First-principles data

According to GGA-PBEsol, wurtzite GaN with Zn on 16.7% of the cation sites and Hf on 16.7% of the cation sites ((0001) film at -2% biaxial strain, one quasi-random Ga32Zn8Hf8N48 cell, uniform polarization reversal through the layered hexagonal structure) (remark: not checked against measurements) has a switching barrier of 447.9 meV per formula unit, an energy of the reversed state relative to the start, with the dopants left in place of -3.6 meV per formula unit and a spontaneous polarization (half the charge switched along c) of 132.8 μC/cm². At the LDA level, Y-doped polar orthorhombic Hf0.5Zr0.5O2 (Pca2₁) with Y on 12.5% of cation sites and charge-compensating vacancies on 3.12% of O sites ((001)-oriented film at +2% epitaxial strain, biaxial, one Hf14Zr14Y4O62 special quasirandom structure, uniform switching through the Pbcm phase, oxygen ions passing through the cation planes) (remark: not checked against measurements) shows a switching barrier of 164.8 meV per formula unit, an energy of the reversed state relative to the start, with the dopants left in place of 19.6 meV per formula unit and a spontaneous polarization (half the charge switched along c) of 69.5 μC/cm². At the HSE06 on r2SCAN+rVV10 geometries level, polar orthorhombic (Pca21) Hf0.5Zr0.5O2 with Sn on 6.25% of the cation sites ((111) film at -2% biaxial strain, one quasi-random Hf15Zr15Sn2O64 cell, uniform polarization reversal with oxygen crossing the cation planes, through Pbcm) (remark: not checked against measurements) shows a switching barrier of 159.6 meV per formula unit. According to r²SCAN, beryllium-doped wurtzite ZnO (25% of cation sites) ((0001) film, ε_xx = ε_yy = -1%, single SQS cell (Zn36Be12O48), lowest unconstrained switching pathway found, 48 f.u. switched) (remark: not checked against measurements) has a switching barrier of 46.4 meV per formula unit. According to GGA-PBEsol, Tm-doped polar orthorhombic Hf0.5Zr0.5O2 (Pca2₁) with Tm on 6.25% of cation sites and charge-compensating vacancies on 1.56% of O sites (unstressed, one Hf15Zr15Tm2O63 SQS, uniform polarization inversion, polar → tetragonal → reversed polar) (remark: not checked against measurements) has a switching barrier of 43.3 meV per formula unit, an energy of the reversed state relative to the start, with the dopants left in place of 12.2 meV per formula unit and a spontaneous polarization (half the charge switched along c) of 49.8 μC/cm². At the LDA level, polar o-Hf0.5Zr0.5O2 co-doped with cation-site Sc (6.25%) and anion-site Cl (3.12%) (unstressed, one Hf15Zr15Sc2O62Cl2 SQS, uniform polarization inversion, polar → tetragonal → reversed polar) (remark: not checked against measurements; the tetragonal structure is distorted) shows a switching barrier of 84.9 meV per formula unit, an energy of the reversed state relative to the start, with the dopants left in place of 21.3 meV per formula unit and a spontaneous polarization (half the charge switched along c) of 54.8 μC/cm². At the r²SCAN level, polar orthorhombic (Pca21) Hf0.75Zr0.25O2 with Gd on 6.25% of the cation sites and compensating vacancies on 1.56% of the O sites (stress-free, one quasi-random Hf23Zr7Gd2O63 cell, uniform polarization reversal with the polar and spacer layers swapping roles) (remark: not checked against measurements) shows a switching barrier of 57.6 meV per formula unit, an energy of the reversed state relative to the start, with the dopants left in place of 19.0 meV per formula unit and a spontaneous polarization (half the charge switched along c) of 46.6 μC/cm². According to HSE06 on r2SCAN+rVV10 geometries, polar o-Hf0.5Zr0.5O2 co-doped with cation-site Al (6.25%) and anion-site F (3.12%) (σ = 0, Hf15Zr15Al2O62F2 SQS (one configuration), homogeneous P reversal through Pbcm, O anions traversing the metal planes) (remark: not checked against measurements) has a switching barrier of 170.0 meV per formula unit.